First-principles data

| formula | symmetry | theory | result |
|---|---|---|---|
| V$_{4}$O$_{7}$ | P$\bar{1}$ | hybrid DFT (HSE06) | HSE06 BTE mean free path Λ$_{50}$ at 50% thermal conductivity accumulation at room temperature 56.4 nm; 4ph share of the total scattering rate of heat-carrying phonons at room temperature (HSE06 phonon BTE) 2.5 %; increase in lattice thermal conductivity on isotopic purification at room temperature (HSE06) 0.04 % |
| (120) CdBeSe$_{2}$ surface | Pna2$_{1}$ | r²SCAN+rVV10 | surface energy per unit area 0.52 J/m² |